SOCl2 adsorbed on bare anatase TiO2(101) (coverage 0.86 per nm², intact) was studied in r2SCAN+rVV10, where its min. d(O–Ti), adsorbate O to surface Ti equals 2.30 angstrom, its maximum adsorption-induced S–O bond length change equals 0.022 angstrom and its maximum adsorption-induced S–Cl bond length change equals -0.019 angstrom.

Ti(OiPr)4 adsorbed on TiN(111), with a full layer of O in the places of the next N (coverage 0.68 per nm², intact) was studied in rev-vdW-DF2 (remark: an idealized termination; a bond of the surface opens), where its min. d(O–Ti), adsorbate O to surface Ti equals 2.15 angstrom.

Within r2SCAN+rVV10, O2 adsorbed on bare Ti(0001) (coverage 0.84 per nm², reacted: split into 2 × O (on Ti), 1 O-O bond opened) (remark: the slab's magnetism is unchecked; the slab's magnetism is probably much exaggerated) is found to have a min. d(O–Ti), adsorbate O to surface Ti of 1.92 angstrom.

SiHOCH(CH3)2 on the Si-terminated C49-TiSi2(021) surface (a < c < b) was studied in rev-vdW-DF2 (remark: the surface itself rearranges), where its minimum bond length from adsorbed-species oxygen to surface titanium equals 2.18 angstrom, its shortest silicon-silicon bond from adsorbate to surface equals 2.37 angstrom, its minimum bond length from adsorbed-species silicon to surface titanium equals 2.59 angstrom, its r(C–C) within the adsorbate equals 1.52 angstrom, its C–O bond distance in the adsorbate equals 1.48 angstrom and its O–Si bond distance in the adsorbate equals 1.73 angstrom.